Compound	Symmetry	Case	Method	ΔE_sub [eV]
Rb2PdI6 (rubidium hexaiodopalladate(IV))	Fm-3m	K on the Rb site, 1 in every 8 substituted	SevenNet-0 (machine-learned potential)	0.13